Simulation summary

Ga4As2PBi (space group P-42m) by r2SCAN => E$_{mix}$ (ref. Ga$_{4}$As$_{3}$Bi and Ga$_{4}$P$_{3}$Bi, both P-43m) 3.048 meV atom⁻¹